First-principles data

PBEsol run on GeNiPtSr (P2/c, #13), (2+2) SL finished: average volume per atom = 20.4 Å^3/atom
PET-OMat-S (machine-learned potential) run on GaPt2V (P63/mmc, #194) finished: average volume per atom = 16.0 Å^3/atom